[LDA] Mg2BiAsO6 in Cmcm, P substituting for O (3-fold site), 4.17% P: net spin magnetisation per cell = 1 μB, largest local spin magnetic moment μ_spin = 0.721 μB
[HSE06] Mg3S2Se in Immm, point defect As_S, 1 in 18: net spin magnetisation per cell = 1 μB, largest local spin magnetic moment μ_spin = 0.410 μB
[MGGAC] F6FeGaRb in P312, point defect O_i^{0}, 27-atom cell: net spin magnetisation per cell = 14 μB, largest local spin magnetic moment μ_spin = 4.158 μB
[LDA] orthorhombic CaZrO3 in Pnma, Rh substituting for Ca, 1 in 8: net spin magnetisation per cell = 3 μB, largest local spin magnetic moment μ_spin = 2.166 μB